1. PdGa2 (Fm-3m): DFT (r2SCAN) colour CIELAB (L*) 84, colour CIELAB (a*) 7, colour CIELAB (b*) 15, colour CIELAB (C*) 16
2. Sr2Pd6P3 (P-62m, no. 189): DFT (r2SCAN) colour CIELAB (L*) 76, colour CIELAB (a*) 0.00, colour CIELAB (b*) 0.00, colour CIELAB (C*) 0.00
3. Pt2ScO6 (P-31m, no. 162): DFT (r2SCAN) colour CIELAB (L*) 54, colour CIELAB (a*) -5, colour CIELAB (b*) -5, colour CIELAB (C*) 7
4. CaGaSi (P63/mmc, no. 194): DFT (r2SCAN) colour CIELAB (L*) 70, colour CIELAB (a*) -9, colour CIELAB (b*) -5, colour CIELAB (C*) 11